{"formula": "K3Rh3Te5Se", "sg": "Cm", "xc": "rev-vdW-DF2", "remark": "doubtful: it includes the strain energy of another functional's geometry", "ΔH_mix relative to KRhSe2 (R-3m) and KRhTe2 (R-3m) [meV/atom]": 7.782}